orthorhombic ordered MnSe₀.₅Te₀.₅ (#59) ((001) plane strained biaxially by +3%) was studied in DFT (PBEsol) (remark: not the ground state), where its electronic DOS in a window of about ±0.2 eV centered on the Fermi energy equals 0.640 states/eV per atom, its DOS spin polarization near E_F equals -25.68 %, its highest spin moment of any atom equals 3.908 Bohr magnetons, its elastic strain energy equals 10.61 meV/atom and its average in-plane stress (tensile positive) equals 3.007 GPa.
cubic MoFeCoGe (#216) was studied in MACE-MPA-0 (machine-learned potential), where its volume equals 13 Å³/atom.
CuNiO2 (I4122) (+3% biaxial strain in the (100) plane) was studied in PET-MAD-S 1.6 (machine-learned potential), where its elastic strain energy equals 13.45 meV/atom and its average in-plane stress (tensile positive) equals 6.846 GPa.
Within PET-OMAD-S (machine-learned potential), Ru3Pd3Al5In (Cmm2) is found to have a lowest optical phonon frequency at Γ (imaginary shown as negative) of 70.84 cm-1.
orthorhombic Mg₂MnSe₃ (#44) (magnetic ordering: UUD) was studied in DFT-LDA, where its magnetic moment per atom equals 0.3 μB per atom.
tetragonal strontium hafnium sulfide (#140) was studied in DFT (PBEsol), where its conduction-band effective mass equals 0.33 m0.
CoAl2 (I4/mmm) was studied in MACE-MPA-0 (machine-learned potential), where its single-crystal elastic constant C44 equals 127.1 GPa and its Poisson's ratio ν_H in the Hill approximation equals 0.327.
orthorhombic ZrSiC₂ (#26) was studied in PET-MAD-S 1.6 (machine-learned potential), where its Hill-averaged shear modulus G_H equals 54.82 GPa, its VRH Young's modulus equals 147.9 GPa, its Poisson's ratio ν_H in the Hill approximation equals 0.349, its longitudinal sound velocity v_l (polycrystalline) equals 7.190 km s⁻¹, its isotropic aggregate V_S equals 3.466 km s⁻¹ and its Debye temperature from elastic constants equals 492.8 K.